DFT results

When rhombohedral RhCo₃Ag [R3m] is calculated with r2SCAN meta-GGA, the ρ_calc is 9.932 g/cc, the average nearest-neighbor distance is 2.525 Å, the a-axis length is 2.640 Å, the c lattice constant is 32.20 Å and the ⟨d⟩ from the Rh site to its 12 NNs is 2.619 Å.

We ran r2SCAN meta-GGA on trigonal BeCd₅Te₆ [P3m1] and found that its ρ_calc is 5.573 g/cc, its average nearest-neighbor distance is 2.743 Å, its a-axis length is 4.519 Å, its c lattice constant is 22.52 Å and its ⟨d⟩ from the Cd site to its 4 NNs is 2.816 Å.

When trigonal HgMg₅Se₄Te₂ [P3m1] is calculated with HSE06 hybrid DFT, the ρ_calc is 4.249 g/cc, the average nearest-neighbor distance is 2.614 Å, the a-axis length is 4.363 Å, the c lattice constant is 21.17 Å and the ⟨d⟩ from the Hg site to its 3 NNs is 2.680 Å.

We ran HSE06 hybrid DFT on Cs2PdH6 [Fm-3m] and found that its ρ_calc is 3.399 g/cc, its average nearest-neighbor distance is 1.988 Å, its a-axis length is 9.042 Å and its ⟨d⟩ from the Cs site to its 12 NNs is 3.259 Å.

When triclinic RuIrNi₃Al₅ [P1̄] (P-1 order with 67% unlike pairs) is calculated with r2SCAN meta-GGA, the ρ_calc is 7.437 g/cc, the average nearest-neighbor distance is 2.432 Å, the a-axis length is 6.054 Å, the unit cell dimension b is 6.561 Å and the c lattice constant is 7.964 Å.

When In4BP5 [R3m] is calculated with r2SCAN meta-GGA, the ρ_calc is 4.503 g/cc, the average nearest-neighbor distance is 2.383 Å, the a-axis length is 4.013 Å, the c lattice constant is 49.57 Å and the ⟨d⟩ from the In site to its 4 NNs is 2.515 Å.

When trigonal Al₉Ga₃N₂ [P3̄m1] is calculated with r2SCAN meta-GGA, the ρ_calc is 3.665 g/cc, the average nearest-neighbor distance is 2.306 Å, the a-axis length is 5.932 Å, the c lattice constant is 7.136 Å and the mean first-shell distance at the Ga site is 2.827 Å.

We ran DFT (PBEsol) on tetragonal MnSi₂ [P4/mmm] and found that its ρ_calc is 4.738 g/cc, its average nearest-neighbor distance is 2.330 Å, its a-axis length is 3.828 Å, its c lattice constant is 2.657 Å and its ⟨d⟩ from the Si site to its 10 NNs is 2.546 Å. Experimentally, MnSi2 (tetragonal) has a density of 5.24 g/cm³.

When orthorhombic TaWAs₂ [Imm2] is calculated with r2SCAN meta-GGA, the ρ_calc is 12.77 g/cc, the average nearest-neighbor distance is 2.574 Å, the a-axis length is 3.375 Å, the unit cell dimension b is 13.56 Å, the c lattice constant is 5.852 Å and the ⟨d⟩ from the As site to its 6 NNs is 2.583 Å.

When monoclinic C₅H₁₀N₂Se₂ [C2/c] is calculated with HSE06+D3, the ρ_calc is 2.240 g/cc, the average nearest-neighbor distance is 1.221 Å, the a-axis length is 11.37 Å, the unit cell dimension b is 8.925 Å, the c lattice constant is 7.546 Å and the conventional unit cell angle β is 97.58 °.

When tetragonal Zr₄NbGa₃ [I4/mmm] is calculated with r2SCAN meta-GGA, the ρ_calc is 7.241 g/cc, the average nearest-neighbor distance is 2.871 Å, the a-axis length is 4.722 Å, the c lattice constant is 13.72 Å and the ⟨d⟩ from the Zr site to its 14 NNs is 3.112 Å.

When cubic AgNaVF₆ [F4̄3m] is calculated with r2SCAN meta-GGA, the ρ_calc is 3.329 g/cc, the average nearest-neighbor distance is 2.030 Å, the a-axis length is 8.388 Å and the ⟨d⟩ from the Na site to its 12 NNs is 2.976 Å.